Simulation summary

CH3C(CH)CH2* + O* -> CH2C(CH)CH2* + OH* on Ru (10-15) by optB88-vdW//rev-vdW-DF2 (remark: the same calculation in rev-vdW-DF2 missed its lab check) => E_a relative to separately adsorbed reactants 1.58 eV
cubic elemental silicon [Fd-3m], substitutional Sn on the Si site at the (111) extrinsic stacking fault, q = 0 by r²SCAN (VASP) => net atomic charge of Sn from Bader analysis, site nearest the fault plane 0.1 e, distance from Sn on the site closest to the fault plane to its nearest Si neighbor 2.526 Å, Sn off-site displacement (site nearest the fault plane) 0.00 Å, Bader charge of Sn far from the fault 0.1 e, shortest Sn–Si bond length far from the fault 2.530 Å, distance of the Sn atom from its ideal site in the bulk-like region far from the fault 0.00 Å
surface decomposition of CH2CH* to C2H2* + H* on the Si termination of tetragonal-phase MoSi2(112) by harmonic transition-state theory on RPBE//rev-vdW-DF2 (remark: the surface itself rearranges) => 200 °C forward rate constant, log10(k/s⁻¹) -5.2, 300 °C forward rate constant, log10(k/s⁻¹) -2.2, 400 °C forward rate constant, log10(k/s⁻¹) -0.1, log10(k_rev/s⁻¹) at 300 °C, per site at unit coverages 0.4
nitrogen substituting for oxygen in amorphous indium gallium zinc oxide (In:Ga:Zn = 3:1:1), O site with Zn–O = 2.07 Å and In–O = 2.12, 2.16, 2.22 Å before defect formation, E_F = E_CBM, chemical potentials from ½N2 and ½O2 by DD-PBE0 (remark: a learned potential made the glass; not checked against measurements, and a related check on crystals missed; a single hole may be bound too weakly; one site in one model) => formation energy in charge state 0 5.14 eV
gas-phase dissociative electron attachment e⁻ + Zr(MeCp)2(OMe) → Zr(MeCp)(OMe) + MeCp⁻ by B2GP-PLYP-D3(BJ)//ωB97X-D3(BJ) (remark: not checked against measurements) => thermochemical threshold E_th(0 K) 2.93 eV
gaseous Zr(NH2NH)F3 by ωB97X-D3(BJ) => dipole moment μ 4.99 D
amorphous SiO2 with 4.1 OH per nm², diethyl sulfide adsorbed, 1.45 nm² cell by transition-state theory on r²SCAN+rVV10 (remark: not checked against measurements; one patch of a glass that a learned potential made; the slab has a lower form) => E_a(molecular desorption, 250 °C) in the Arrhenius rate law 0.85 eV, log10 of the pre-exponential factor for molecular desorption in s⁻¹ at 250 °C 16.0, log10 of the molecular desorption rate constant in s⁻¹ at 150 °C 5.8, log10 of the molecular desorption rate constant in s⁻¹ at 250 °C 7.8, log10 of the molecular desorption rate constant in s⁻¹ at 350 °C 9.1, log10 of the molecular desorption rate constant in s⁻¹ at 450 °C 10.0
the gas-phase dissociation MnO⁺ → Mn + O⁺ by ωB97M-V//ωB97X-D3(BJ) (remark: not checked against measurements; spin-contaminated) => fragmentation energy at 0 K 8.80 eV
5-layer stack of MoS2 in AbA BcB CbC AcA CaC stacking, site letters run upward through the stack, cations lowercase and anions uppercase by r²SCAN+rVV10 (remark: not checked against measurements) => conduction band minimum at K relative to the top vacuum level -4.387 eV, proportion of the conduction-band-edge state localised in layer 1 from the bottom 0.00 %, proportion of the conduction-band-edge state localised in layer 2 from the bottom 0.00 %, proportion of the conduction-band-edge state localised in layer 3 from the bottom 0.00 %, proportion of the conduction-band-edge state localised in layer 4 from the bottom 100 %, proportion of the conduction-band-edge state localised in layer 5 from the bottom 0.00 %
3C-carborundum [F-43m], Nb incorporated on the C sublattice (NbC), q = +1, Nb relaxed off-site, no electron–phonon scattering, defect density 1e20 cm⁻³ by r²SCAN + T-matrix and Boltzmann transport (remark: this method missed its lab check on dopants that give free carriers; the defect's scattering is probably a little low; may not be converged in the phonon mesh) => phonon thermal conductivity at 300 K with mean free paths limited to 20 nm by boundary scattering 25.5 W/(m·K), phonon thermal conductivity at 300 K with mean free paths limited to 100 nm by boundary scattering 47.4 W/(m·K), phonon thermal conductivity at 300 K with mean free paths limited to 1000 nm by boundary scattering 69.8 W/(m·K)
the reaction CNH2* → NH2* + C* on Si-terminated MnP-type RhSi(011) (axes b < a < c) by harmonic transition-state theory on RPBE//rev-vdW-DF2 => 200 °C forward rate constant, log10(k/s⁻¹) -1.2, 300 °C forward rate constant, log10(k/s⁻¹) 1.3, 400 °C forward rate constant, log10(k/s⁻¹) 3.0, log10(k_rev/s⁻¹) at 300 °C, per site at unit coverages -0.2
gaseous RuOBr2⁺, doublet, cation of: dibromooxoruthenium by ωB97X-D3(BJ) => harmonic vibrational wavenumber (mode 1 of 6, in increasing order) 84 cm⁻¹, harmonic vibrational wavenumber (mode 2 of 6, in increasing order) 95 cm⁻¹, harmonic vibrational wavenumber (mode 3 of 6, in increasing order) 199 cm⁻¹, harmonic vibrational wavenumber (mode 4 of 6, in increasing order) 324 cm⁻¹, harmonic vibrational wavenumber (mode 5 of 6, in increasing order) 394 cm⁻¹, harmonic vibrational wavenumber (mode 6 of 6, in increasing order) 1156 cm⁻¹
interstitial O in a bcc Mo Σ27 (1 -4 1)/(-11 -4 5) asymmetric GB with 35.4° misorientation, number 46 of 87 candidate sites, most stable first, ranked by a machine-learned force field, solute areal density 0.79 nm⁻² by r2SCAN (remark: the solute changed the boundary's structure) => shortest O–Mo interatomic distance 2.07 Å, Bader-analysis charge state of the oxygen solute (negative = electrons gained) -1.24 e, Voronoi volume of the oxygen solute atom 11.6 Å³
free pair of neutral fluorine and zinc atoms, classical trajectories on the repulsive branch of the lowest potential curve found, F impinging on stationary Zn, laboratory impact energy by scalar-relativistic r²SCAN (remark: not checked against measurements) => nuclear stopping cross section at 129 eV 110 eV Å², nuclear stopping cross section at 387 eV 189 eV Å², nuclear stopping cross section at 1291 eV 299 eV Å², nuclear stopping cross section at 3872 eV 413 eV Å²
wurtzite AlN with Gd on 16.7% of the cation sites, (0001) film at +3% biaxial strain, one quasi-random Al40Gd8N48 cell, uniform polarization reversal through the layered hexagonal structure by HSE06 on r²SCAN+rVV10 geometries (remark: not checked against measurements) => transition-state energy for polarization switching, relative to the initial polar state 255.7 meV per formula unit
zinc-blende GeSi, Zn incorporated on the Ge sublattice (ZnGe) by r2SCAN => unpaired electron number in the q = 0 state 0.0, unpaired electron number in the q = -1 state 1, unpaired electron number in the q = -2 state 0.0, on-site magnetic moment of Zn in the -1 charge state, integrated over the PAW sphere 0.06 μ_B